DFT results

formula	symmetry	system	functional	avg. NN distance rNN [Å]	shortest Ti–neighbor distance in the first coordination shell [Å]	longest Ti bond length in the first coordination shell [Å]
trigonal Re8Ti3Zr	P3m1	+2.25% shear strain between [11-20] and [1-100]	r2SCAN meta-GGA	2.678	2.954	3.213